Calculated properties

When the gas-phase reaction MoOCl4 + cyclo[OSiH2OSiH2OSiH2OSiH2] → MoO(OSiH2OSiH2OSiH2OSiH2Cl)Cl3 (second reactant: a molecular model of a siloxane ring of four Si; surface modeled: silica) is calculated with ωB97X-D3(BJ) (remark: the new group bends back onto the metal, which a surface may not allow), the Mo···Cl distance for the cleaved bond in the product is 4.57 Å, the Mo–Cl Mayer bond order in the product (broken bond) is 0.00, the newly formed Mo–O bond distance in the product is 1.83 Å, the Mayer bond order (MBO) of the newly formed Mo–O bond in the product is 1.03, the newly formed Si–Cl bond distance in the product is 2.05 Å and the Mayer bond order (MBO) of the newly formed Si–Cl bond in the product is 1.11. When the gas-phase ligand exchange MoOCl3 + BH3 → MoH(O)Cl2 + BH2Cl is calculated with ωB97X-D3(BJ), the internuclear separation of the reacting Mo–Cl bond in the first reactant is 2.24 Å, the MBO(Mo–Cl) for the reacting bond in the first reactant is 1.09, the Hirshfeld stockholder charge of the first reactant's molybdenum atom is 0.76 e, the length of the reacting B–H bond in the second reactant is 1.20 Å, the Mayer's bond order for the reacting boron-hydrogen bond in the second-listed reactant is 0.98 and the net atomic charge of B in the second reactant from Hirshfeld analysis is 0.18 e. We ran ωB97X-D3(BJ) on the gas-phase ligand exchange MoOCl4 + SiH2I2 → MoOCl3I + SiH2ClI and found that its internuclear separation of the reacting Mo–Cl bond in the first reactant is 2.27 Å, its MBO(Mo–Cl) for the reacting bond in the first reactant is 1.09, its Hirshfeld stockholder charge of the first reactant's molybdenum atom is 0.82 e, its length of the reacting Si–I bond in the second reactant is 2.41 Å, its Mayer's bond order for the reacting silicon-iodine bond in the second-listed reactant is 1.18 and its net atomic charge of Si in the second reactant from Hirshfeld analysis is 0.24 e. When the MoCl₄···SiH₂ reactant complex on the gas-phase insertion pathway to Mo(SiH₂Cl)Cl₃ (triplet) is calculated with ωB97X-D3(BJ), the Mo–Cl distance (bond broken in the reaction) is 2.33 Å, the Mayer bond order of the reaction's scissile Mo–Cl bond is 0.75, the Mo–Si distance (bond formed in the reaction) is 3.00 Å, the MBO of the Mo–Si bond that forms in the reaction is 0.29, the Si–Cl distance (bond formed in the reaction) is 2.34 Å and the MBO of the Si–Cl bond that forms in the reaction is 0.59. We ran ωB97X-D3(BJ) on gaseous MoCl(NH2)⁻ (sextet, anion of: amidochloromolybdenum) (remark: a ground state's spin is unsure) and found that its d(Mo–Cl) is 2.484 Å, its d(Mo–N) is 2.107 Å and its Cl–Mo–N valence angle is 175 deg. We ran ωB97X-D3(BJ) on the gas-phase ligand exchange MoF6 + SiCl4 → MoClF5 + SiCl3F and found that its interatomic distance R(Mo-Cl) of the newly created bond in the first product is 2.24 Å, its Mayer bond order of the first product's new molybdenum–chlorine bond is 1.19, its charge on Mo in the first product from Hirshfeld population analysis is 1.06 e, its Si-F distance (new bond, second product) is 1.58 Å, its MBO of the newly formed Si–F bond in product 2 is 1.18 and its charge on the silicon centre in the second product by Hirshfeld partitioning is 0.42 e. We ran ωB97X-D3(BJ) on gaseous MoClI⁺ (quartet, cation of: chloroiodomolybdenum) and found that its d(Mo–Cl) is 2.167 Å, its d(Mo–I) is 2.469 Å and its Cl–Mo–I valence angle is 126 deg. We ran PBE0-D3(BJ) on gaseous MoO2Cl2 and found that its d(Mo-Cl), central atom to ligand is 2.246 Å, its d(Mo-O), central atom to ligand is 1.66 Å, its Knizia IAO charge on the central Mo atom is 1.57 e and its Q_Bader(Mo), central atom is 2.49 e.